Computed values

compound	system	functional	shortest N-La bond length between adsorbate and surface [angstrom]
pyridine adsorbed on bare hexagonal La2O3(0001)	0.83 intact molecules per nm²	r2SCAN+rVV10	2.85